DFT results

Crystal & System & Theory & Remark & Result \\
\hline
α-cristobalite SiO2(101) with 4.9 single silanols per nm² & reaction O-H* + SiHCl3 → O-SiCl3* + H2 (first ligand exchange), 1.63 nm² cell & transition-state theory on HSE06-D3(BJ)//r²SCAN+rVV10 & r2SCAN+rVV10 missed its lab check on barriers & log_10 r for barrier crossing from the gas phase (r in s⁻¹ per unoccupied site, p = 1 Torr, T = 100 °C) -12.3; log_10 r for barrier crossing from the gas phase (r in s⁻¹ per unoccupied site, p = 1 Torr, T = 200 °C) -9.6; log_10 r for barrier crossing from the gas phase (r in s⁻¹ per unoccupied site, p = 1 Torr, T = 300 °C) -7.8; log_10 r for barrier crossing from the gas phase (r in s⁻¹ per unoccupied site, p = 1 Torr, T = 400 °C) -6.5; base-10 log of the elementary-step rate constant, in s⁻¹, from the adsorbed initial state at 100 °C -7.6; base-10 log of the elementary-step rate constant, in s⁻¹, from the adsorbed initial state at 200 °C -3.5 \\
2×1-reconstructed clean Si(001) surface at +3.0% biaxial in-plane strain & reaction Ge2H6(g) → GeH3* + GeH3* (dissociative adsorption; the two halves go to facing atoms of two dimer rows) at whichever two nearby dimer atoms give the lowest path (bare Si and bare Si), 2.51 nm² cell & transition-state theory on RPBE//r²SCAN+rVV10 & r2SCAN+rVV10 missed its lab check on barriers; the path was followed in a higher electronic state & lg(r/s⁻¹) per free surface site, gas → TS, 1 Torr, 400 °C -4.3; lg(r/s⁻¹) per free surface site, gas → TS, 1 Torr, 600 °C -2.9; lg(r/s⁻¹) per free surface site, gas → TS, 1 Torr, 800 °C -1.9; lg(r/s⁻¹) per free surface site, gas → TS, 1 Torr, 1000 °C -1.3 \\
Si$_{0.5}$Ge$_{0.5}$(100)-(2×1) slab with every dimer atom bonded to a single H & etch step H2O2(g) → H2O (near the surface, with no covalent bond to it) + O (on its neighbour Si and a further Si), with the surface's Si-Si parted (the first reaction of H2O2 near the Ge-Si back bond of (*Si)2(*SiH)GeH), at a site where one Si atom starts bonded to Si at 2.35, Ge at 2.38, Ge at 2.40, Ge at 2.41 Å, 1.22 nm² cell & transition-state theory on rev-vdW-DF2//r²SCAN+rVV10 & r2SCAN+rVV10 missed its lab check on barriers; another bond may react more easily; one random arrangement of the alloy & log10 of the pseudo-first-order rate constant in s⁻¹ per free site, from the gas at 1 Torr and 25 °C -0.9; log10 of the pseudo-first-order rate constant in s⁻¹ per free site, from the gas at 1 Torr and 250 °C 0.5; log10 of the pseudo-first-order rate constant in s⁻¹ per free site, from the gas at 1 Torr and 600 °C 1.5; log10 of the kinetic constant in s⁻¹ for the adsorbed molecule passing over the barrier at 25 °C 4.9; log10 of the kinetic constant in s⁻¹ for the adsorbed molecule passing over the barrier at 250 °C 7.9; log10 of the kinetic constant in s⁻¹ for the adsorbed molecule passing over the barrier at 600 °C 9.5 \\